Calculated properties

Calculations on HgNO2 [P2_1/c] with r2SCAN+D3(BJ) yield a cell volume per atom of 16.6 Å³ per atom.
With r2SCAN+rVV10, we obtain for PdPtNi2GeSi [P4mm] (-1.6% uniaxial strain along [110]) a cell volume per atom of 12.8 Å³ per atom.